Computed values

crystal & space group & case & theory & remark & result \\
\hline
short-circuited thin-film capacitor of (001)-oriented P4mm BaTiO3 contacted by the SrO planes of two SrRuO3(001) electrodes & - & 17 cation planes thick, ending in TiO2, cubic perovskite SrRuO3 strained to fit the film, abrupt single-domain model, with Zr in place of all the outermost cations at its top interface, polarized away from the top interface, planes counted from the interface that the polarization points away from & r2SCAN+rVV10 & not checked against measurements & local cation–anion polar displacement normal to the interface at cation plane 13 0.11 Å; local cation–anion polar displacement normal to the interface at cation plane 14 0.09 Å; local cation–anion polar displacement normal to the interface at cation plane 15 0.11 Å; local cation–anion polar displacement normal to the interface at cation plane 16 0.10 Å; local cation–anion polar displacement normal to the interface at cation plane 17 0.07 Å \\
acetylacetonate species Rh(C2H4)2(acac) adsorbed on the (211) face of rhodium & - & acac: acetylacetonate & detailed balance with unit sticking on optB88-vdW//rev-vdW-DF2 & the same calculation in rev-vdW-DF2 missed its lab check on binding energies & log10(kd/s⁻¹) for desorption at 200 °C -10.0; log10(kd/s⁻¹) for desorption at 300 °C -4.9; log10(kd/s⁻¹) for desorption at 400 °C -1.3 \\
Al-terminated θ-CuAl2(001) with one Cu atom 3.5 Å below the surface replaced by Ni & - & - & rev-vdW-DF2 & this method missed its lab check on pure metals & E_f(Ni_Cu) referenced to solid Cu and FM bulk Ni -1.01 eV \\
amorphous In-Ga-Zn-O (In:Ga:Zn = 2:1:2) & - & O atom (bonded to 3 In; 3.23 Å from the defect) at an O vacancy holding one H (charge +1; as H on metal; the missing O was bonded to 2 In, 1 Ga and 1 Zn; nearest metals Zn at 1.9 Å, In at 2.2 Å, Ga at 2.4 Å, In at 2.6 Å and Zn at 3.1 Å) & r2SCAN meta-GGA & not checked against measurements; a learned potential made the glass; without the cell's charged background, about 0.2 eV higher per unit of positive charge; with the core hole its sign may differ & initial-state chemical shift of the O 1s binding energy from its mean in the defect-free film -0.20 eV; initial-state O 1s core-level binding energy shift relative to the same atom in the defect-free structure 0.18 eV \\
gas-phase reaction ZnCl(NHiPr) → ZnHCl + HN=CMe2 & - & - & CCSD(T)//PBE0-D3(BJ) & not checked against measurements & ΔH_rxn at 298 K 94.5 kJ/mol \\
non-crystalline Al2O3 layer over a non-crystalline SiO2 underlayer & - & O vacancy (charge +2; 0.5 Å into the amorphous SiO2 from the interface; nearest its centre are Al at 2.1 Å, O at 2.5 Å and Si at 2.6 Å) in a stack & PBEsol on HSE06 geometries & atoms' shifts narrowly missed their lab check; one small model of the interface & initial-state ΔBE(Si 2p) due to the defect (single atom, lower ΔBE of 2 site types 3.4 Å from defect center) 1.21 eV; initial-state Si 2p core-electron binding energy shift (ΔCEBE) induced by the defect on one atom lying 3.4 Å from its centre, the higher in value of 2 classes at that radius 1.32 eV; initial-state O 1s binding energy shift due to the defect, for a single atom 3.4 Å from the defect centre 1.20 eV; initial-state Al 2p binding energy shift due to the defect, for a single atom 3.6 Å from the defect centre 1.15 eV \\
regular Si-N bond near the interface of Si2N2O on Si(001) & - & 2.2 Å into the amorphous Si2N2O from interface 1, total charge 0, reaction: Si-N + H2 → Si-H + H-N & r2SCAN + transition-state theory with a kT/h prefactor & one path at one site in one model; not checked against measurements & log10(kf/s⁻¹) with zero-point energy correction at 125 °C 1.4; log10(kf/s⁻¹) with zero-point energy correction at 400 °C 6.4; log10 of the reverse-reaction rate per second with zero-point vibrational energy correction, 125 °C -7.0; log10 of the reverse-reaction rate per second with zero-point vibrational energy correction, 400 °C 1.3 \\
aqueous equilibrium [AgI2]⁻ + I⁻ ⇌ [AgI3]²⁻ & - & - & r2SCAN-D4/SMD//B3LYP-D4 with no outer waters & the same calculation in ωB97M-V/SMD missed its lab check; the method's mean absolute error on like measurements is 8.8 log units & log10 of the stability constant at 25 °C 1.0 \\
CaAl4 & No. 139 & Al-site vacancy, the 4e Al site & PBEsol + dilute-defect thermodynamics & not checked against measurements & effective defect formation energy in the stoichiometric compound at low temperature 0.58 eV \\
perovskite SrTiO3 with 7 Ti replaced by Zr in a supercell of 8 formula units & - & one quasi-random cell, stress-free, space group P-1, pseudocubic axes a ≤ b ≤ c, single domain at 0 K and fixed strain & DFT (PBEsol) & not checked against measurements; omits the quantum motion that keeps real SrTiO3 non-polar & effective k value along b over ±1 MV/cm 69.9; ΔPb from 0 to 1 MV/cm (E ∥ b) 6.10 μC/cm2; stored energy density U under an electric field of 1 MV/cm along b 2.68 J/cm³ \\
freestanding (100)-oriented rutile TiO2 (P42/mnm) film 5 cation layers thick & - & bare & HSE06 on r2SCAN+rVV10 geometries & not checked against measurements & specific surface energy (mean of both faces) 0.80 J/m2; abs. face-to-face vacuum-level offset 0.00 eV \\
polar Pca2₁ Hf0.5Zr0.5O2 containing B on 12.5% of cation sites together with compensating O-site vacancies on 3.12% of O sites & - & stress-free, one quasi-random Hf14Zr14B4O62 cell & DFT-LDA & not checked against measurements & lattice constant a 5.173 Å; lattice constant b 5.054 Å; cell length c 4.967 Å \\
amorphous In-Ga-Zn-O (In:Ga:Zn = 3:1:2) & - & O atom (of a hydroxyl; neighbours Ga at 1.89 Å (which has 4 O), In at 2.13 Å (5 O); H at 0.977 Å; 0.98 Å from the defect) at interstitial H (charge -1; as a hydroxyl; nearest metals Ga at 2.4 Å, In at 2.6 Å, In at 2.7 Å, Zn at 3.3 Å and In at 3.6 Å) & r2SCAN ΔSCF & a learned potential made the glass; it may ionize in a larger cell; metals trap two of the electrons, and in HSE06 such forms are almost never as stable as charge +1; without the cell's charged background, about 0.2 eV higher per unit of positive charge & EB(O 1s) − ⟨EB(O 1s, defect-free film)⟩ 1.58 eV \\
reaction [Rh(OH)3(H2O)3](aq) ⇌ [Rh(OH)4(H2O)2]⁻(aq) + H⁺(aq) & - & - & PBE0-D3(BJ)/SMD//B3LYP-D4 with 12 explicit outer waters & the same calculation in ωB97M-V/SMD missed its lab check; the method's mean absolute error on like measurements is 2.2 log units & dissociation constant (pKa, 25 °C) 7.7 \\
copper & No. 225 & brittle cleavage along a (111) sheet of Bi solutes occupying Cu lattice sites, 4.52 Bi per nm² or 1 per 4 primitive cells of the plane, neutral cell, cut between atomic planes 2.06 Å apart & r2SCAN meta-GGA & the guests by themselves already part the crystal & rigid decohesion energy at an opening of 2.2 Å 0.871 J/m2; unrelaxed cleavage energy at full separation 0.986 J/m2 \\
gas-phase reaction Hf(OMe)4(thf) → Hf(OMe)4 + THF & - & thf: tetrahydrofuran & a collision-limit estimate on PBE0-D3(BJ) & not checked against measurements; at the collision or kT/h limit & log10 of the upper limit to the high-pressure-limit rate constant (s⁻¹) at 200 °C 13.0 \\